Q: What does DFT-HSE06 give for Ti on Ge's site in α-quartz GeO2 (space group P3121) (charge +1, spin 1/2, about C1 symmetry) (remark: a lower, rearranged state exists)?
A: The total spin population on the Ge atoms is -0.01 electrons, the total spin population on the O atoms is 1.05 electrons and the total spin population on the Ti atoms is -0.04 electrons.